{"formula": "Br₆GeZn", "sg": "C2/c", "xc": "r2SCAN", "total magnetic moment per atom [μ_B/atom]": 0.00}
{"formula": "Fe₆MnSi", "sg": "Pm3̄", "xc": "r2SCAN", "total magnetic moment per atom [μ_B/atom]": 1.43}
{"formula": "cubic BaF2", "sg": "Fm-3m", "xc": "r2SCAN", "total magnetic moment per atom [μ_B/atom]": 0.00}
{"formula": "Na3GaO3", "sg": "P21/c", "xc": "r2SCAN", "total magnetic moment per atom [μ_B/atom]": 0.00}
{"formula": "AuBCaF₁₀", "sg": "R3̄", "xc": "r2SCAN+rVV10", "total magnetic moment per atom [μ_B/atom]": 0.00}
{"formula": "Fe₂Pd₃", "sg": "R3̄m", "xc": "r2SCAN", "total magnetic moment per atom [μ_B/atom]": 1.44}
{"formula": "GeN₂ScV₂", "sg": "P6₃/mmc", "xc": "r2SCAN", "total magnetic moment per atom [μ_B/atom]": 0.00}
{"formula": "Ba₉F₂Hf₆O₂₃Sc₂", "sg": "I4̄m2", "xc": "r2SCAN", "total magnetic moment per atom [μ_B/atom]": 0.00}
{"formula": "arsenolite (As₄O₆)", "xc": "r2SCAN+rVV10", "total magnetic moment per atom [μ_B/atom]": 0.00}
{"formula": "NaCa7W8O31F", "sg": "P1", "xc": "r2SCANh", "total magnetic moment per atom [μ_B/atom]": 0.00}
{"formula": "B₂CsTa₈Te₈", "sg": "P422", "xc": "r2SCAN", "total magnetic moment per atom [μ_B/atom]": 0.00}
{"formula": "AcInO₃", "sg": "Pnma", "xc": "HSE06", "total magnetic moment per atom [μ_B/atom]": 0.00}
{"formula": "Ba₇Bi₃NaTe₃", "sg": "R3", "xc": "r2SCAN+rVV10", "total magnetic moment per atom [μ_B/atom]": 0.00}
{"formula": "Ru₄Si₆Th", "sg": "I4̄2m", "xc": "r2SCAN+rVV10", "total magnetic moment per atom [μ_B/atom]": 0.00}
{"formula": "IrTe₄Y", "sg": "Pnma", "xc": "r2SCAN+rVV10", "total magnetic moment per atom [μ_B/atom]": 0.00}
{"formula": "N₃Sc₂Zr₂", "sg": "C2/m", "xc": "r2SCAN", "total magnetic moment per atom [μ_B/atom]": 0.00}
{"formula": "Cs2C2O4", "sg": "P21/c", "xc": "r2SCAN+rVV10", "total magnetic moment per atom [μ_B/atom]": 0.00}
{"formula": "Ag₂InO₂", "sg": "R3̄m", "xc": "r2SCAN", "total magnetic moment per atom [μ_B/atom]": 0.00}
{"formula": "N₅Sb₃Sc₆", "sg": "P3̄m1", "xc": "r2SCAN", "total magnetic moment per atom [μ_B/atom]": 0.00}
{"formula": "AsCaIMg", "sg": "P3m1", "xc": "r2SCAN+rVV10", "total magnetic moment per atom [μ_B/atom]": 0.00}
{"formula": "KPaAs2", "sg": "R-3m", "xc": "r2SCAN+rVV10", "total magnetic moment per atom [μ_B/atom]": 0.00}
{"formula": "Co₆GeSi", "sg": "P4/mmm", "xc": "r2SCAN", "total magnetic moment per atom [μ_B/atom]": 1.11}
{"formula": "Pd3Tl3Bi4", "sg": "I-43d", "xc": "r2SCAN+rVV10", "total magnetic moment per atom [μ_B/atom]": 0.00}
{"formula": "PtSSi", "sg": "Pca2₁", "xc": "r2SCAN", "total magnetic moment per atom [μ_B/atom]": 0.00}